Relaxed structures from a DFT study of the gas-phase silylation Ni(CH2CHCH2)Cp + SiHCl3 → Ni(SiCl3)Cp + CH3CHCH2

They can include metastable forms and fragments. Learned potentials proposed many of the starting structures.

The products' complex (8 C, 3 Cl, 11 H, 1 Ni and 1 Si atoms, singlet), relaxed in ωB97X-D3(BJ):
24
pbc="F F F"
Ni 0.197 0.31 0.143
C -1.63 -1.986 0.074
H -0.756 -2.619 0.284
H -2.527 -2.497 0.465
C -1.508 -0.629 0.72
H -2.372 0.023 0.556
C -0.687 -0.347 1.812
H -0.052 -1.131 2.236
H -0.902 0.509 2.456
C 2.088 1.112 -0.242
H 2.381 2.12 0.044
C 2.287 -0.069 0.492
H 2.755 -0.146 1.474
C 1.719 -1.158 -0.259
H 1.704 -2.2 0.06
C 1.225 -0.66 -1.487
H 0.741 -1.237 -2.274
C 1.381 0.755 -1.462
H 1.124 1.444 -2.265
Cl 0.035 3.808 -0.788
Si -0.983 2.074 -0.31
H -1.749 -1.898 -1.015
Cl -2.244 2.681 1.214
Cl -2.226 1.742 -1.928
